DFT results

With r2SCAN meta-GGA, we obtain for cubic InSbTi6 [Pm-3] a volume of 18 Å³ per atom.

Calculations on KTi2SbO6 [Pma2] with r2SCAN meta-GGA yield a volume of 13 Å³ per atom.

With r2SCAN meta-GGA, we obtain for tetragonal Ru5Si3 [P4/mmm] a volume of 13 Å³ per atom.

With r2SCAN meta-GGA, we obtain for Na8SrCa(CN2)6 [Pm-3m] a volume of 14 Å³ per atom.

With r2SCAN+U, we obtain for orthorhombic NbO5V [Pnma] a volume of 15 Å³ per atom.

Calculations on hexagonal Cu3O11Ta3Ti [P6_322] with r2SCAN+U yield a volume of 11 Å³ per atom.

With r2SCAN meta-GGA, we obtain for Ni3GaGe2 [P6/mmm] a volume of 14 Å³ per atom.

With r2SCAN+U, we obtain for rhombohedral Cs3Mg3O16VW3 [R3c] a volume of 18 Å³ per atom.